Calculations on one I atom captured by the Ti monovacancy in TiN (space group Fm-3m, No. 225) with r2SCAN (remark: not checked against measurements; the small cell strains the interstitial, raising its energy) yield a log10 of the vacancy concentration per host atom required to trap 50% of the I at 100 °C of -65.1, a log10 of the vacancy concentration per host atom required to trap 50% of the I at 400 °C of -36.2 and a log10 of the vacancy concentration per host atom required to trap 50% of the I at 800 °C of -22.8.